amorphous HfO2 with 6.7 OH per nm², MoO2Br2 adsorbed, 1.19 nm² cell by transition-state theory on rev-vdW-DF2//r²SCAN+rVV10 (remark: not checked against measurements; one patch of a glass that a learned potential made) => Arrhenius parameter E_a of molecular desorption at 250 °C 1.44 eV, 150 °C rate constant for desorption as the intact molecule, as log10(k/s⁻¹) 1.2, 250 °C rate constant for desorption as the intact molecule, as log10(k/s⁻¹) 4.5, 350 °C rate constant for desorption as the intact molecule, as log10(k/s⁻¹) 6.7, 450 °C rate constant for desorption as the intact molecule, as log10(k/s⁻¹) 8.3
amorphous Si3N4 with 4.3 NH2 and 4.3 NH per nm², benzotriazole adsorbed, 1.16 nm² cell by transition-state theory on ωB97M-V//r²SCAN+rVV10 (remark: not checked against measurements; one patch of a glass that a learned potential made; the slab has a lower form) => Arrhenius parameter E_a of molecular desorption at 250 °C 1.03 eV, 150 °C rate constant for desorption as the intact molecule, as log10(k/s⁻¹) 4.8, 250 °C rate constant for desorption as the intact molecule, as log10(k/s⁻¹) 7.2, 350 °C rate constant for desorption as the intact molecule, as log10(k/s⁻¹) 8.8, 450 °C rate constant for desorption as the intact molecule, as log10(k/s⁻¹) 9.9
methylated amorphous SiO2 as a model for SiOCH, with 2.8 Si–CH3 nm⁻² and 1.4 OH nm⁻², bis(cyclopentadienyl)ruthenium adsorbed on a full inhibitor layer of acetic acid (bound by AcOH + OH* → C2H3O2* + H2O; 0.7 per nm²), 1.45 nm² supercell by transition-state theory on HSE06-D3(BJ)//r²SCAN+rVV10 (remark: not checked against measurements; one patch of a glass that a learned potential made; the slab may have a lower form; with estimated vibrations) => Arrhenius parameter E_a of molecular desorption at 250 °C 0.54 eV, 150 °C rate constant for desorption as the intact molecule, as log10(k/s⁻¹) 9.8, 250 °C rate constant for desorption as the intact molecule, as log10(k/s⁻¹) 11.1, 350 °C rate constant for desorption as the intact molecule, as log10(k/s⁻¹) 11.9
clean (110) facet of Mo, MoO2Cl2 adsorbed on a full inhibitor layer of hexanethiol (bound by HexSH → C6H13* + S* + ½ H2; 2.6 per nm²), less one molecule per cell,, 1.54 nm² supercell by transition-state theory on r²SCAN+rVV10 (remark: not checked against measurements; the inhibitors move aside, over an unknown barrier; with estimated vibrations) => Arrhenius parameter E_a of molecular desorption at 400 °C 4.53 eV, log10 of the prefactor of molecular desorption in s⁻¹ at 400 °C 18.2, 250 °C rate constant for desorption as the intact molecule, as log10(k/s⁻¹) -25.5, 400 °C rate constant for desorption as the intact molecule, as log10(k/s⁻¹) -15.8, 550 °C rate constant for desorption as the intact molecule, as log10(k/s⁻¹) -9.6
F-terminated TiN(111) (a full F monolayer on the sites of the next N layer), MoF6 adsorbed, 0.93 nm² supercell by transition-state theory on rev-vdW-DF2//r²SCAN+rVV10 (remark: not checked against measurements; includes a rearrangement of the surface) => Arrhenius parameter E_a of molecular desorption at 250 °C 1.26 eV, 150 °C rate constant for desorption as the intact molecule, as log10(k/s⁻¹) 0.9, 250 °C rate constant for desorption as the intact molecule, as log10(k/s⁻¹) 3.8, 350 °C rate constant for desorption as the intact molecule, as log10(k/s⁻¹) 5.8, 450 °C rate constant for desorption as the intact molecule, as log10(k/s⁻¹) 7.1
amorphous Ta2O5 with 4.7 OH/nm², RuO4 adsorbed, 1.27 nm² supercell by transition-state theory on optB88-vdW//r²SCAN+rVV10 (remark: not checked against measurements; one patch of a glass that a learned potential made; the slab has a lower form) => Arrhenius parameter E_a of molecular desorption at 250 °C 0.63 eV, 150 °C rate constant for desorption as the intact molecule, as log10(k/s⁻¹) 8.2, 250 °C rate constant for desorption as the intact molecule, as log10(k/s⁻¹) 9.6, 350 °C rate constant for desorption as the intact molecule, as log10(k/s⁻¹) 10.6, 450 °C rate constant for desorption as the intact molecule, as log10(k/s⁻¹) 11.3
amorphous Al2O3 with 7.2 OH/nm², HfCl4 adsorbed on a full inhibitor layer of acetic acid (bound by AcOH + OH* → C2H3O2* + H2O; 5.4 per nm²), less one molecule per cell,, 1.11 nm² supercell by transition-state theory on r²SCAN+rVV10 (remark: not checked against measurements; one patch of a glass that a learned potential made; the reference layer relaxed to a lower form; the slab has a lower form; with estimated vibrations) => Arrhenius parameter E_a of molecular desorption at 250 °C 1.75 eV, log10 of the prefactor of molecular desorption in s⁻¹ at 250 °C 18.2, 150 °C rate constant for desorption as the intact molecule, as log10(k/s⁻¹) -2.7, 250 °C rate constant for desorption as the intact molecule, as log10(k/s⁻¹) 1.3, 350 °C rate constant for desorption as the intact molecule, as log10(k/s⁻¹) 4.0
amorphous WO3 with 4.1 OH per nm² (a model of tungsten's native oxide), (ethylcyclopentadienyl)(pyrrolyl)ruthenium adsorbed, 1.46 nm² cell by transition-state theory on optB88-vdW//r²SCAN+rVV10 (remark: not checked against measurements; one patch of a glass that a learned potential made) => Arrhenius parameter E_a of molecular desorption at 250 °C 1.49 eV, 150 °C rate constant for desorption as the intact molecule, as log10(k/s⁻¹) 1.0, 250 °C rate constant for desorption as the intact molecule, as log10(k/s⁻¹) 4.4, 350 °C rate constant for desorption as the intact molecule, as log10(k/s⁻¹) 6.7, 450 °C rate constant for desorption as the intact molecule, as log10(k/s⁻¹) 8.3
clean (111) facet of Cu, bis(cyclopentadienyl)cobalt adsorbed on a full inhibitor layer of aniline (bound by aniline → C6H6N* + ½ H2; 5.4 per nm²), 1.48 nm² supercell by transition-state theory on rev-vdW-DF2//r²SCAN+rVV10 (remark: not checked against measurements; with estimated vibrations) => Arrhenius parameter E_a of molecular desorption at 250 °C 0.50 eV, 150 °C rate constant for desorption as the intact molecule, as log10(k/s⁻¹) 10.5, 250 °C rate constant for desorption as the intact molecule, as log10(k/s⁻¹) 11.7, 350 °C rate constant for desorption as the intact molecule, as log10(k/s⁻¹) 12.4
clean (110) facet of W, tricarbonyl(1,3-cyclohexadiene)ruthenium adsorbed, 1.13 nm² supercell by transition-state theory on r²SCAN+rVV10 => Arrhenius parameter E_a of molecular desorption at 250 °C 5.79 eV, log10 of the prefactor of molecular desorption in s⁻¹ at 250 °C 21.6, 150 °C rate constant for desorption as the intact molecule, as log10(k/s⁻¹) -47.3, 250 °C rate constant for desorption as the intact molecule, as log10(k/s⁻¹) -34.1, 350 °C rate constant for desorption as the intact molecule, as log10(k/s⁻¹) -25.2, 450 °C rate constant for desorption as the intact molecule, as log10(k/s⁻¹) -18.8
clean (0001) facet of Ru, (cyclopentadienyl)tris(dimethylamido)hafnium adsorbed on a full inhibitor layer of C6H6 (bound by C6H6 → C6H6*; 2.5 per nm²), 1.57 nm² supercell by transition-state theory on r²SCAN+rVV10 (remark: not checked against measurements; with estimated vibrations) => Arrhenius parameter E_a of molecular desorption at 250 °C 0.71 eV, log10 of the prefactor of molecular desorption in s⁻¹ at 250 °C 19.1, 150 °C rate constant for desorption as the intact molecule, as log10(k/s⁻¹) 10.6, 250 °C rate constant for desorption as the intact molecule, as log10(k/s⁻¹) 12.2
AlN(0001), with NH2 on three in four of the top Al atoms and NH3 on the rest, tris(acetylacetonato)ruthenium adsorbed, 1.00 nm² cell by transition-state theory on optB88-vdW//r²SCAN+rVV10 (remark: not checked against measurements; crowded by its periodic images; the polar slab has an unscreened field) => Arrhenius parameter E_a of molecular desorption at 250 °C 1.02 eV, 150 °C rate constant for desorption as the intact molecule, as log10(k/s⁻¹) 8.3, 250 °C rate constant for desorption as the intact molecule, as log10(k/s⁻¹) 10.6, 350 °C rate constant for desorption as the intact molecule, as log10(k/s⁻¹) 12.2